Task: estimate the LAK on r2SCAN geometries result for a Zn atom (bonded to 4 O; 3.91 Å from the defect) at interstitial H (charge -1; as a hydroxyl; nearest metals In at 2.5 Å, Zn at 2.5 Å, Zn at 2.6 Å, Zn at 2.6 Å and Zn at 2.7 Å) in amorphous In-Zn oxide (In:Zn = 1:3) (remark: such values missed their lab check; a learned potential made the glass; it may ionize in a larger cell; metals trap two of the electrons, and in HSE06 such forms are almost never as stable as charge +1; includes a lasting rearrangement of the glass; the sign means little, as η is near 1).
Answer: ⁶⁷Zn NMR quadrupolar coupling parameter C_Q -22.6 MHz

Q: What does r2SCAN meta-GGA give for Au on Ga's site in zinc-blende GaP [F-43m] (in its lowest form at each charge) (remark: the spin is unsure; not checked against measurements)?
A: The P_min (q = 0), lowest principal value of the elastic dipole tensor Pij (P > 0 for expansion) is -1.4 eV, the median of the three elastic dipole tensor eigenvalues for the defect with charge 0 (positive when the crystal tends to expand) is -0.6 eV and the P1 in the 0 charge state (elastic dipole principal values ordered P1 ≥ P2 ≥ P3, positive for dilatation of the crystal) is 6.2 eV.

Task: estimate the rev-vdW-DF2 result for the reaction Ru(dmbd)(CO)3(g) + 6 AlH3(N(CH3)3)(g) → RuAl6(s) + 6 N(CH3)3(g) + 2 CH3CHCH2(g) + 3 CO(g) + 8 H2(g) (dmbd: 2,3-dimethylbutadiene) (remark: this method missed its lab check, putting depositions too far uphill).
Answer: ΔE_elec of reaction 0.61 eV, free energy of reaction, ΔGr, at 200 °C and a partial pressure of 1 bar for each gas -7.26 eV, free energy of reaction, ΔGr, at 300 °C and a partial pressure of 1 bar for each gas -8.80 eV and free energy of reaction, ΔGr, at 400 °C and a partial pressure of 1 bar for each gas -10.35 eV

Task: estimate the r2SCAN meta-GGA result for an O atom (bonded to 1 Ga and 3 Zn at 1.90 to 2.12 Å) in gallium zinc oxide (amorphous, 1 Ga per 2 Zn) (defect-free, melt-quenched sample 6) (remark: such values missed their lab check; a learned potential made the glass; the sign means little, as η is near 1).
Answer: C_Q(¹⁷O) -2.77 MHz and EFG asymmetry parameter η 0.95

Q: What does r2SCAN meta-GGA give for an O atom (of a hydroxyl; neighbours Ga at 1.83 Å (which has 4 O), Zn at 2.01 Å (5 O); H at 1.008 Å; 1.01 Å from the defect) at interstitial H (charge +1; as a hydroxyl; nearest metals Ga at 2.3 Å, Ga at 2.4 Å, Zn at 2.5 Å, Zn at 2.6 Å and Ga at 3.1 Å) in amorphous In-Ga-Zn-O (In:Ga:Zn = 1:4:1) (remark: not checked against measurements; a learned potential made the glass; without the cell's charged background, about 0.2 eV higher per unit of positive charge; with the core hole its sign may differ)?
A: The initial-state O 1s binding energy relative to the average for oxygen in the defect-free film is 0.86 eV and the change in the atom's initial-state O 1s binding energy on introducing the defect is 1.54 eV.

Q: What does r2SCAN+rVV10 give for silicon atom replacing selenium in a free-standing 1T-ZrSe2 monolayer (remark: one charge is never the lowest in HSE06 (negative U); such values missed their lab check)?
A: The (-2/-1) double acceptor level above the valence band is 0.84 eV, the (-2/-1) double acceptor level below the conduction band is 0.00 eV and the ε(-1/-2) vs. vacuum is -5.15 eV.

Q: What does ωB97M-V/C-PCM//B3LYP-D4 give for the aqueous cleavage of the Ge-Si bond of GeH2(SiH3)-SiH3 (a cluster model of SiGe) by F⁻ (2 further explicit waters, etchant at 1 mol/L, direct path with no adduct) (remark: this method missed its lab check; ωB97M-V's barriers for Ge and SiGe are far above those from measured etch rates)?
A: The ΔG‡(25 °C, largest rise from reactants or any earlier minimum) is 151.1 kJ/mol and the log10 of the Eyring rate constant per bond (s⁻¹) at 25 °C and 1 M etchant is -13.7.

Q: What does PBEsol on HSE06 geometries give for a Sc–As defect pair (Sc_{Ga}–As_{N}) in GaN (charge +2, spin 1, about Cs symmetry, nucleus: Ga with 3 N at 1.89 to 1.91 Å and 1 As at 2.39 Å, 2.39 Å from the atom with the most spin) (remark: the isotropic part lacks core polarization)?
A: The isotropic hf interaction constant a of ⁶⁹Ga is -30.2 MHz and the ⁶⁹Ga anisotropic hyperfine parameter b (A∥ = a + 2b) is 10.4 MHz.

Task: estimate the rev-vdW-DF2 result for the band of the torsion of CH3 bonded to C (mixed with the skeletal bend at N bonded to two C and Si; one mode per cell) at the reacting site before the step O-SiH2(NEt2)* + H2O → O-SiH2(OH)* + HNEt2 (earlier: SiH2(NEt2)2 binds at O-H and loses NEt2 as HNEt2) on amorphous InGaZnO4 with 6.9 OH per nm² (1.2 nm² cell) (remark: not checked against measurements; one small patch, and a learned potential made the glass).
Answer: infrared intensity I⊥ (per cell, field perpendicular to the surface plane) 1.8 km/mol

Task: estimate the HSE06 hybrid DFT result for a Pt-on-Al substitution in AlN (total magnetic moment 1 μB for q = +2 and 2 μB for q = +1) (remark: such values missed their lab check).
Answer: structural relaxation energy of the q = +2 state from the atomic positions of the q = +1 state 0.61 eV, Huang–Rhys factor for lattice relaxation after the charge-state change +1 → +2, evaluated in charge state +2 11, effective phonon frequency ħΩ for charge state +2 in the +2/+1 configuration coordinate diagram 43 meV, structural relaxation energy of the q = +1 state from the atomic positions of the q = +2 state 0.68 eV, Huang–Rhys factor for lattice relaxation after the charge-state change +2 → +1, evaluated in charge state +1 12 and effective phonon frequency ħΩ for charge state +1 in the +2/+1 configuration coordinate diagram 45 meV

Q: What does r2SCAN+rVV10 with HSE06 band edges give for a C-on-Hf substitution in 1T-HfS2 (remark: a charge may not be stable; a further charge may be stable)?
A: The upper limit of the stable charge-state range is 2 e.

Q: What does harmonic transition-state theory on optB88-vdW//rev-vdW-DF2 give for the reaction CH3OH* → CH3O* + H* on Ru(0001) precovered with 1.3 hfac per nm² (1.59 nm² cell, hfac: hexafluoroacetylacetonate) (remark: the same calculation in rev-vdW-DF2 missed its lab check on clean surfaces' barriers; the barrier may be too high, as the path starts above the reactants' lowest state; any barrier to entering the layer is left out)?
A: The log10 of the reactive uptake coefficient at 300 °C, excluding site blocking by the layer is -1.3.